Computed values

[HSE06] Ba4In2Te3Se5 [P1, No. 1] (remark: doubtful: it includes the strain energy of another functional's geometry): heat of formation = -1.45 eV/atom
[PET-OMAD-S+D3(BJ) (machine-learned potential)] AgLiCdSiSeS3 [P1, No. 1]: transverse sound velocity vt of the polycrystalline aggregate = 1.983 km/s, Debye temperature ΘD from the average sound velocity = 242.1 K
[PBEsol] NbGe2 [P6422, No. 181]: lowest q = 0 optical phonon frequency ν_opt (minus sign if imaginary) = 97.54 cm-1
[PBEsol] La3GeN, thin (100)-oriented layer, slab thickness of about 10 Å, surface indexed in the ordered cell: electronic DOS in a window of about ±0.2 eV centered on the Fermi energy = 0.803 states/eV per atom
[OFR2] TiTa2 [I4/mmm, No. 139]: electronic DOS in a window of about ±0.4 eV centered on the Fermi energy = 1.621 states/eV per atom
[PBEsol] BeCd2ZnS4 [R3m]: heat of formation = -0.69 eV/atom
[sX-LDA] Sr3BSbO3 [P63/mmc, No. 194], point defect Bi_Sb, 1 out of 6: theoretical widest DOS gap near the Fermi level EF = 2.450 eV, theoretical E_gap (HOMO-LUMO) = 2.450 eV
[SG4] SrZn2As2, thin (100)-oriented layer, ~8 Å thick, indexed on the ordered crystal's axes, outermost As replaced by Bi: workfunction = 3.51 eV